Q: What does optB88-vdW give for ordered Sn0.25Ge0.75S0.5Se0.5 (Pm, No. 6) (+2.4% (001) biaxial strain, out-of-plane dimension fixed)?
A: The elastic strain energy is 7.183 meV atom⁻¹ and the average in-plane stress (tensile positive) is 1.804 GPa.

Q: What does MACE-MPA-0 (machine-learned potential) give for Sn2GePb5 (Pmm2, No. 25) (+3% (001) biaxial strain)?
A: The elastic strain energy is 4.753 meV atom⁻¹ and the average in-plane stress (tensile positive) is 0.660 GPa.

Task: estimate the MACE-MPA-0 (machine-learned potential) result for Pb2SSe (R-3m) (+4.5% uniaxial strain along [0001]).
Answer: elastic strain energy 7.469 meV atom⁻¹ and longitudinal stress in uniaxial tension (+) or compression (−) 1.958 GPa

Task: estimate the GFN1-xTB (tight binding) result for ordered AlAs0.75Sb0.25 (R3m, No. 160) (+3.6% (10-10) biaxial strain, out-of-plane dimension fixed).
Answer: elastic strain energy 24.55 meV atom⁻¹ and average in-plane stress (tensile positive) 4.476 GPa

Q: What does Tersoff (force field) give for 21R-SiC (under uniaxial strain of +1.5% in the [1-100] direction, other dimensions fixed)?
A: The elastic strain energy is 3.635 meV atom⁻¹ and the longitudinal stress in uniaxial tension (+) or compression (−) is 7.624 GPa.

Task: estimate the MACE-MPA-0 (machine-learned potential) result for ScPb2NbO6 (Pmm2, No. 25) (-2% (010) biaxial strain).
Answer: elastic strain energy 6.926 meV atom⁻¹ and average in-plane stress (tensile positive) -4.024 GPa

Q: What does PBEsol give for ordered Au3Sn0.5Ge0.5 (Pmm2, No. 25) (-0.8% (001) biaxial strain) (remark: doubtful)?
A: The elastic strain energy is 0.656 meV atom⁻¹.

Task: estimate the PET-OMAD-S (machine-learned potential) result for ordered Hf0.6Ti0.4N (R-3m, No. 166) (-1.5% (0001) biaxial strain).
Answer: elastic strain energy 5.927 meV atom⁻¹ and average in-plane stress (tensile positive) -6.159 GPa